{"compound": "Cr9(PO4)8", "space_group": "No. 2", "method": "r2SCAN+U", "ΔH_f [eV atom⁻¹]": -2.32}
{"compound": "Sn(AsO4)F", "space_group": "No. 62", "method": "r²SCAN", "ratio of bulk to shear moduli (K/G)": 1.65, "speed of longitudinal sound waves [km/s]": 4.56, "v_t [km/s]": 2.64, "average sound speed v_avg [km/s]": 2.93, "Debye temperature [K]": 363, "glass limit of κ_lat [W m⁻¹ K⁻¹]": 0.95}
{"compound": "BaLaGe2", "space_group": "No. 63", "method": "r²SCAN", "Ge–Ge nearest-neighbor distance [Å]": 2.58, "closest La–Ge contact distance [Å]": 3.22, "closest Ba–Ge contact distance [Å]": 3.44}
{"compound": "Rb2KAt3", "space_group": "No. 164", "method": "r2SCAN+SOC", "electronic band gap at the r2SCAN+SOC level [eV]": 2.79}